{"compound": "GaTe", "system": "sheet", "method": "DFT-HSE06", "electron affinity [eV]": 3.61}
{"compound": "InGaSe2", "space_group": "R3m", "method": "SevenNet-0+D3(BJ) (machine-learned potential)", "volume [Å³/atom]": 27.2}
{"compound": "GaVS4", "space_group": "Cmmm", "system": "P = 7.5 GPa", "method": "RPBE", "density of states within about 0.2 eV of the Fermi level [states/eV per atom]": 0.387}
{"compound": "LiCu3O2", "space_group": "R-3m", "method": "DFT-PBE", "theoretical band gap [eV]": 1.09}